DFT results

ordered W0.8Mo0.2N [P-6m2, hexagonal], biaxially strained by -1.5% in the (11-20) plane, cell otherwise fixed by r2SCAN -> computed VBM–CBM gap 0.00 eV